[harmonic transition-state theory on r2SCAN+rVV10//rev-vdW-DF2] SiH4(a) → SiH3(a) + H(a) on the Mo(110) surface with a preadsorbed bromine density of 6.2 atoms/nm², supercell area of 1.12 nm² (remark: the same calculation in rev-vdW-DF2 missed its lab check on clean surfaces' barriers; an adsorbed state may be short-lived; it may split as it lands): log10 of the forward rate constant in s⁻¹ (200 °C) = 12.5, log10 of the forward rate constant in s⁻¹ (300 °C) = 12.6, log10 of the forward rate constant in s⁻¹ (400 °C) = 12.7
[harmonic transition-state theory on r2SCAN+rVV10//rev-vdW-DF2] the reaction NH2* → NH* + H* on Ru(10-15) (remark: the same calculation in rev-vdW-DF2 missed its lab check on barriers): log10 of the forward rate constant in s⁻¹ (200 °C) = 2.6, log10 of the forward rate constant in s⁻¹ (300 °C) = 4.5, log10 of the forward rate constant in s⁻¹ (400 °C) = 5.8, log10 of the backward rate constant in s⁻¹ (300 °C, per site at unit coverages) = 2.7